formula  space group  functional  result
Li2ZnAt4  No. 121  r²SCAN+rVV10  electron effective mass m_n* (density of states) 0.26 m_e; effective density of states for electrons at T = 300 K 3.4e+18 cm^-3; energy separation to the next conduction band 1.32 eV; m_h* 1.3 m_e; density of states effective mass of holes 2.7 m_e; hole effective density of states (Nv) at 300 K 1.1e+20 cm^-3
YSF  R-3m  r²SCAN  electron effective mass m_n* (density of states) 1.6 m_e; effective density of states for electrons at T = 300 K 4.9e+19 cm^-3; energy separation to the next conduction band 1.64 eV; m_h* 0.94 m_e; density of states effective mass of holes 1.6 m_e; hole effective density of states (Nv) at 300 K 5.1e+19 cm^-3
Mn2Zr3Se8  No. 12  r²SCAN+rVV10  electron effective mass m_n* (density of states) 0.64 m_e; effective density of states for electrons at T = 300 K 1.3e+19 cm^-3; gap to the next-higher conduction band in the same spin channel 0.06 eV; m_h* 0.75 m_e; density of states effective mass of holes 0.80 m_e; hole effective density of states (Nv) at 300 K 1.8e+19 cm^-3
K4AgCl6  No. 128  r²SCAN+rVV10  electron effective mass m_n* (density of states) 5.6 m_e; effective density of states for electrons at T = 300 K 3.3e+20 cm^-3; gap to the next-higher conduction band in the same spin channel 4.43 eV; m_h* 2.4 m_e; density of states effective mass of holes 6.4 m_e; hole effective density of states (Nv) at 300 K 4e+20 cm^-3
KAcS2  No. 166  r²SCAN+rVV10  electron effective mass m_n* (density of states) 1.4 m_e; effective density of states for electrons at T = 300 K 4.3e+19 cm^-3; energy separation to the next conduction band 2.07 eV; m_h* 3.2 m_e; density of states effective mass of holes 6.5 m_e; hole effective density of states (Nv) at 300 K 4.2e+20 cm^-3
CoCd4Po5  I-4  r²SCAN+rVV10  electron effective mass m_n* (density of states) 0.074 m_e; effective density of states for electrons at T = 300 K 5e+17 cm^-3; gap to the next-higher conduction band in the same spin channel 0.90 eV; m_h* 1.2 m_e; density of states effective mass of holes 5.4 m_e; hole effective density of states (Nv) at 300 K 3.1e+20 cm^-3
C7H5O2I  No. 4  r²SCAN+rVV10  electron effective mass m_n* (density of states) 7.2 m_e; effective density of states for electrons at T = 300 K 4.9e+20 cm^-3; energy separation to the next conduction band 0.00 eV; m_h* 2.8 m_e; density of states effective mass of holes 5.3 m_e; hole effective density of states (Nv) at 300 K 3.1e+20 cm^-3
KRhF6  R-3m  r²SCAN  electron effective mass m_n* (density of states) 17 m_e; effective density of states for electrons at T = 300 K 1.7e+21 cm^-3; gap to the next-higher conduction band in the same spin channel 0.00 eV; density of states effective mass of holes 29 m_e; hole effective density of states (Nv) at 300 K 3.9e+21 cm^-3; E(VB) − E(VB−1) in the spin channel of the valence-band maximum 0.52 eV
tin niobate  No. 160  r²SCAN  electron effective mass m_n* (density of states) 15 m_e; effective density of states for electrons at T = 300 K 1.5e+21 cm^-3; energy separation to the next conduction band 0.38 eV; m_h* 3.4 m_e; density of states effective mass of holes 12 m_e; hole effective density of states (Nv) at 300 K 1.1e+21 cm^-3
PbIn2S4  No. 62  r²SCAN  electron effective mass m_n* (density of states) 1.7 m_e; effective density of states for electrons at T = 300 K 5.7e+19 cm^-3; energy separation to the next conduction band 0.00 eV; m_h* 1.8 m_e; density of states effective mass of holes 2.3 m_e; hole effective density of states (Nv) at 300 K 8.5e+19 cm^-3
Ag3SbBr2F6  C2/m  r²SCAN  electron effective mass m_n* (density of states) 0.45 m_e; effective density of states for electrons at T = 300 K 7.6e+18 cm^-3; energy separation to the next conduction band 2.33 eV; m_h* 1.4 m_e; density of states effective mass of holes 2.0 m_e; hole effective density of states (Nv) at 300 K 7.1e+19 cm^-3
Y2CrO5  No. 62  r²SCAN+U  electron effective mass m_n* (density of states) 14 m_e; effective density of states for electrons at T = 300 K 1.3e+21 cm^-3; gap to the next-higher conduction band in the same spin channel 0.00 eV; m_h* 1.2 m_e; density of states effective mass of holes 6.8 m_e; hole effective density of states (Nv) at 300 K 4.4e+20 cm^-3
Rb2LaNpSe4  No. 10  r²SCAN+rVV10  electron effective mass m_n* (density of states) 1.1 m_e; effective density of states for electrons at T = 300 K 2.8e+19 cm^-3; gap to the next-higher conduction band in the same spin channel 0.04 eV; m_h* 0.87 m_e; density of states effective mass of holes 2.4 m_e; hole effective density of states (Nv) at 300 K 9.3e+19 cm^-3
RbAcS2  No. 166  r²SCAN+rVV10  electron effective mass m_n* (density of states) 1.4 m_e; effective density of states for electrons at T = 300 K 4.2e+19 cm^-3; energy separation to the next conduction band 2.10 eV; m_h* 2.5 m_e; density of states effective mass of holes 6.6 m_e; hole effective density of states (Nv) at 300 K 4.3e+20 cm^-3
Na2Co(AsO4)(CO3)  No. 11  r²SCAN+U  electron effective mass m_n* (density of states) 3.2 m_e; effective density of states for electrons at T = 300 K 1.4e+20 cm^-3; energy separation to the next conduction band 0.17 eV; m_h* 5.5 m_e; density of states effective mass of holes 8.6 m_e; hole effective density of states (Nv) at 300 K 6.3e+20 cm^-3
C10H8N2O4Zn  No. 2  r²SCAN+rVV10  electron effective mass m_n* (density of states) 7.6 m_e; effective density of states for electrons at T = 300 K 5.2e+20 cm^-3; energy separation to the next conduction band 0.10 eV; m_h* 8.2 m_e; density of states effective mass of holes 9.3 m_e; hole effective density of states (Nv) at 300 K 7.1e+20 cm^-3
C22H20CdN6O10  No. 2  r²SCAN+rVV10  electron effective mass m_n* (density of states) 7.1 m_e; effective density of states for electrons at T = 300 K 4.7e+20 cm^-3; energy separation to the next conduction band 0.34 eV; m_h* 2.3 m_e; density of states effective mass of holes 4.7 m_e; hole effective density of states (Nv) at 300 K 2.6e+20 cm^-3
Cs2K2CdSb2  R-3m  r²SCAN+rVV10  electron effective mass m_n* (density of states) 0.28 m_e; effective density of states for electrons at T = 300 K 3.8e+18 cm^-3; energy separation to the next conduction band 1.30 eV; m_h* 1.6 m_e; density of states effective mass of holes 3.7 m_e; hole effective density of states (Nv) at 300 K 1.8e+20 cm^-3
CsTlOsCl6  C2  r²SCAN+rVV10  electron effective mass m_n* (density of states) 13 m_e; effective density of states for electrons at T = 300 K 1.2e+21 cm^-3; gap to the next-higher conduction band in the same spin channel 0.01 eV; m_h* 4.4 m_e; density of states effective mass of holes 6.2 m_e; hole effective density of states (Nv) at 300 K 3.9e+20 cm^-3
Ga2PoS4  No. 87  r²SCAN  electron effective mass m_n* (density of states) 1.1 m_e; effective density of states for electrons at T = 300 K 2.8e+19 cm^-3; energy separation to the next conduction band 0.42 eV; m_h* 1.2 m_e; density of states effective mass of holes 1.8 m_e; hole effective density of states (Nv) at 300 K 5.9e+19 cm^-3
Rb3Pb2NpS6  C2/m  r²SCAN+rVV10  electron effective mass m_n* (density of states) 9.6 m_e; effective density of states for electrons at T = 300 K 7.5e+20 cm^-3; gap to the next-higher conduction band in the same spin channel 0.00 eV; m_h* 2.4 m_e; density of states effective mass of holes 3.1 m_e; hole effective density of states (Nv) at 300 K 1.4e+20 cm^-3
CsInMo2O8  P-3m1  r²SCAN  electron effective mass m_n* (density of states) 10 m_e; effective density of states for electrons at T = 300 K 8.5e+20 cm^-3; energy separation to the next conduction band 0.12 eV; m_h* 4.5 m_e; density of states effective mass of holes 13 m_e; hole effective density of states (Nv) at 300 K 1.2e+21 cm^-3
Y2OSe2  No. 72  r²SCAN  electron effective mass m_n* (density of states) 0.46 m_e; effective density of states for electrons at T = 300 K 7.9e+18 cm^-3; energy separation to the next conduction band 1.64 eV; m_h* 0.46 m_e; density of states effective mass of holes 0.54 m_e; hole effective density of states (Nv) at 300 K 1e+19 cm^-3
KCdZnCl5  No. 15  r²SCAN+rVV10  electron effective mass m_n* (density of states) 0.46 m_e; effective density of states for electrons at T = 300 K 7.8e+18 cm^-3; energy separation to the next conduction band 1.57 eV; m_h* 4.0 m_e; density of states effective mass of holes 8.4 m_e; hole effective density of states (Nv) at 300 K 6.1e+20 cm^-3
cubic tin dioxide  No. 205  r²SCAN  electron effective mass m_n* (density of states) 0.18 m_e; effective density of states for electrons at T = 300 K 1.9e+18 cm^-3; m_h* 2.9 m_e; density of states effective mass of holes 15 m_e; hole effective density of states (Nv) at 300 K 1.5e+21 cm^-3; E(VB) − E(VB−1) 0.00 eV
Bi5Os2O12  No. 12  r²SCAN  electron effective mass m_n* (density of states) 12 m_e; effective density of states for electrons at T = 300 K 1e+21 cm^-3; gap to the next-higher conduction band in the same spin channel 0.34 eV; m_h* 1.6 m_e; density of states effective mass of holes 2.4 m_e; hole effective density of states (Nv) at 300 K 9.2e+19 cm^-3
C8H20F6N4O6PRh2  No. 2  r²SCAN+rVV10  electron effective mass m_n* (density of states) 10 m_e; effective density of states for electrons at T = 300 K 8.1e+20 cm^-3; gap to the next-higher conduction band in the same spin channel 2.06 eV; separation between the spin-up and spin-down conduction band minima 1.88 eV; m_h* 19 m_e; density of states effective mass of holes 12 m_e
Rb2PmUTe4  No. 10  r²SCAN+rVV10  electron effective mass m_n* (density of states) 0.62 m_e; effective density of states for electrons at T = 300 K 1.2e+19 cm^-3; gap to the next-higher conduction band in the same spin channel 0.00 eV; separation between the spin-up and spin-down conduction band minima 0.18 eV; m_h* 3.7 m_e; density of states effective mass of holes 3.5 m_e
Na2Ca2NpO6  No. 12  r²SCAN  electron effective mass m_n* (density of states) 11 m_e; effective density of states for electrons at T = 300 K 8.6e+20 cm^-3; gap to the next-higher conduction band in the same spin channel 0.02 eV; separation between the spin-up and spin-down conduction band minima 0.08 eV; density of states effective mass of holes 32 m_e; hole effective density of states (Nv) at 300 K 4.6e+21 cm^-3
RhGeTe3  No. 148  r²SCAN+rVV10  electron effective mass m_n* (density of states) 1.1 m_e; effective density of states for electrons at T = 300 K 2.8e+19 cm^-3; energy separation to the next conduction band 0.85 eV; m_h* 1.0 m_e; density of states effective mass of holes 2.4 m_e; hole effective density of states (Nv) at 300 K 9.3e+19 cm^-3
Rb3MoO4  No. 31  r²SCAN+U+rVV10  electron effective mass m_n* (density of states) 0.65 m_e; effective density of states for electrons at T = 300 K 1.3e+19 cm^-3; gap to the next-higher conduction band in the same spin channel 0.42 eV; m_h* 28 m_e; density of states effective mass of holes 18 m_e; hole effective density of states (Nv) at 300 K 2e+21 cm^-3
La3CuSiS7  No. 173  r²SCAN  electron effective mass m_n* (density of states) 1.6 m_e; effective density of states for electrons at T = 300 K 5.1e+19 cm^-3; energy separation to the next conduction band 0.47 eV; m_h* 3.6 m_e; density of states effective mass of holes 4.5 m_e; hole effective density of states (Nv) at 300 K 2.4e+20 cm^-3